Simulation summary

We ran HSE06 hybrid DFT on a native O interstitial (O<sub>i</sub>) in cubic indium oxide (charge -1, spin 1/2, about C1 symmetry, nucleus: In with 7 O at 2.15 to 2.33 Å, 2.15 Å from the atom with the most spin) (remark: this charge is never the stable one) and found that its quadrupole coupling eQVzz/h of ¹¹⁵In is 136 MHz, its field-gradient asymmetry η is 0.38, its net spin on the atom (in its Voronoi cell) is -0.006 electrons, its net s spin on the atom (in its PAW sphere) is -0.007 electrons, its net p spin on the atom (in its PAW sphere) is -0.006 electrons and its net d spin on the atom (in its PAW sphere) is 0.001 electrons.
When Se on O's site in InGaZnO4 [P2/m] (Ga and Zn ordered in rows, charge +3, spin 1/2, on the O site with 1 Ga and 3 In at a mean 2.15 Å, about C1 symmetry, nucleus: In with 5 O at 2.08 to 2.25 Å and 1 Se at 2.89 Å, 2.89 Å from the atom with the most spin) is calculated with PBEsol on HSE06 geometries (remark: this charge is never the stable one), the quadrupole coupling eQVzz/h of ¹¹⁵In is 197 MHz and the net spin on the atom (in its Voronoi cell) is 0.012 electrons.